Simulation summary

TiPtAl$_{5}$ (P4/mmm) by DFT (LDA) → DOS within ~0.2 eV of E$_{F}$ 0.495 states/eV per atom